DFT results

r2SCAN on r2SCAN+rVV10 geometries gives one Xe atom in B/P co-doped amorphous silica (3 B and 2 P per 14 Si, Si28B6P4O75 supercell) (guest in the most stable position of one cell, its centre 2.95 Å from the nearest atom of the empty glass, nearest guest–host pair Xe–O at 3.20 Å) (remark: not checked against measurements; the glass is a bond-switching model) a solution energy (relative to the free gas, negative if bound) of 0.26 eV.
RPBE on r2SCAN geometries predicts that a Ru atom occupying a P lattice site in MoP [P-6m2] (chemical potentials bounded by the elemental phases or spontaneous vacancy formation, competing compounds not considered) (remark: not checked against measurements) has a heat of solution of bulk ruthenium at the Mo-rich limit of 2.98 eV and a heat of solution of bulk ruthenium at the P-rich limit of 4.24 eV.
PBEsol on r2SCAN geometries gives a Mn atom occupying a C lattice site in TiC [Fm-3m] (remark: not checked against measurements) a solution energy of Mn relative to bulk Mn and diamond of 5.15 eV.
rev-vdW-DF2 on r2SCAN+rVV10 geometries gives one Ar atom in amorphous Nb2O5 (at one cell's lowest site, centred 2.61 Å from the nearest atom of the undisturbed glass, closest contact Ar to O 2.77 Å) (remark: not checked against measurements; a learned potential made the glass) a solution energy (relative to the free gas, negative if bound) of 0.34 eV.
DFT (r2SCAN) predicts that the V_Co–C complex in CoAl [Pm-3m] (1 Co and 4 Al around C, counting Co vacancy formation relative to pure Co, C chemical potential set by diamond) (remark: not checked against measurements; run without spin, though r2SCAN would give the crystal moments) has a solution energy without ZPE correction of 4.40 eV.
PBEsol on r2SCAN geometries gives an interstitial Co atom in organosilicate glass (SiCOH) with CH3:Si = 1:1 (q = +2, midgap Fermi level, mean over the most stable site in each supercell) (remark: not checked against measurements; the glass is a bond-switching model) a formation energy with μ_Co = E(bulk Co) of 5.78 eV and an E_sol (ref. free Co atom) of -0.04 eV.
PBE0-D3(BJ) on r2SCAN+rVV10 geometries gives one HCl molecule in fluorosilicate glass (SiOF) with 7% F (modelled as Si36F8O68) (at one cell's lowest site, centred 3.09 Å from the nearest atom of the undisturbed glass, closest contact H to O 2.14 Å) (remark: not checked against measurements; the glass is a bond-switching model) a solution energy (relative to the free gas, negative if bound) of -0.36 eV.
PBEsol on r2SCAN geometries predicts that a Co atom occupying a Si lattice site in TaSi2 [P6_222] (chemical potentials bounded by the elemental phases or spontaneous vacancy formation, competing compounds not considered) (remark: not checked against measurements) has a heat of solution of bulk cobalt at the Ta-rich limit of 0.18 eV and a heat of solution of bulk cobalt at the Si-rich limit of 1.05 eV.
DFT (r2SCAN) predicts that a Cu atom occupying a Ta lattice site in Ta4N5 [I4/m] (remark: not checked against measurements) has a defect formation energy of dissolved Cu, chemical potentials fixed by bulk Cu and bulk Ta of 3.31 eV.
DFT (r2SCAN) gives an extra Ru atom in amorphous sp²-bonded BN (charge -1, Fermi level at mid-gap, mean over cells' lowest sites) (remark: not checked against measurements; the glass is a bond-switching model; the glass settled further in some cells) a formation energy with μ_Ru = E(bulk Ru) of 2.79 eV and an E_sol (ref. free Ru atom) of -3.49 eV.
DFT (r2SCAN) predicts that a Ni atom occupying a N lattice site in Mo2N [I4_1/amd] (remark: not checked against measurements; the host's order may not be its lowest; the perfect host can distort, which makes this less sure) has a solution energy of Ni relative to bulk Ni and N2 of 3.82 eV.
optB86b-vdW on r2SCAN geometries gives interstitial Zn in NiSi [Pnma] (remark: not checked against measurements; it pushes an atom of Ni off its site) a heat of solution of Zn from bulk zinc of 2.29 eV.
r2SCAN+rVV10 gives one triplet O2 molecule in carbon-doped oxide (SiCOH) with one CH3 for every three Si (amorphous Si30C10O55H30 model) (guest in the most stable position of one cell, its centre 2.93 Å from the nearest atom of the empty glass, nearest guest–host pair O–H at 2.85 Å) (remark: not checked against measurements; the glass is a bond-switching model; the search can miss sites where the gas takes an electron or reacts) a solution energy (relative to the free gas, negative if bound) of -0.26 eV and a ZPE term in the dissolution energy of 0.02 eV.
r2SCAN+rVV10 on rescaled r2SCAN geometries predicts that interstitial F in TiAlN2 [I4_1/amd] (most stable site, F takes a site of N and pushes that atom out, F next to 2 Al and 3 Ti and 1 N, host N displaced off the lattice sites, F taken from HF with release of H2) (remark: not checked against measurements) has a solution energy without ZPE correction of 4.67 eV and an energy of solution corrected for zero-point vibrations using r2SCAN frequencies of 4.63 eV.
RPBE on r2SCAN geometries gives interstitial Mo in HfN [Fm-3m] (remark: not checked against measurements) a heat of solution of Mo from bulk molybdenum of 10.01 eV.
RPBE on r2SCAN geometries predicts that titanium interstitial in amorphous Ta50N32O18 (largest-void insertion with ionic relaxation, mean of the per-site values) (remark: not checked against measurements; a learned potential made the glass; the glass settled further at some sites) has a formation energy with μ_Ti = E(bulk Ti) of -0.98 eV.